First-principles data

[HSE06 with spin-orbit coupling where it matters, at 300 K] rocksalt indium(III) nitride in Fm-3m: HSE06 density-of-states hole mass mdh = 9.05 mₑ
[HSE06 with spin-orbit coupling where it matters, at 300 K] GaAl2P3 in Cc: HSE06 density-of-states hole mass mdh = 1.26 mₑ